## wurtzite AlN (P63mc, hexagonal), substitutional Mo impurity at the Al site, charge +1, spin 1, about C3v symmetry, nucleus: N with 3 Al at 1.91 Å and 1 Mo at 2.06 Å, 2.06 Å from the atom with the most spin
HSE06 results
¹⁴N A-tensor eigenvalue of smallest magnitude: -0.99 MHz
¹⁴N HFC principal value Aii (second largest in magnitude): -0.99 MHz
¹⁴N HFC tensor principal value of greatest magnitude: -4.54 MHz
core-polarization correction to the ¹⁴N Fermi-contact hyperfine coupling: -1.14 MHz